Simulation summary

ClHLa in R$\bar{3}$m by vdW-DF-cx → monolayer ionization potential 3.65 eV, vacuum level difference across the freestanding monolayer 0.00 eV, calculated band gap shift of the free-standing single layer relative to the bulk 0.00 eV, 2D magnetization M$_{2D}$ of a freestanding layer 0 μB per nm², energy cost of exfoliation per unit area (ΔE$_{exf}$) 13.7 meV/Å²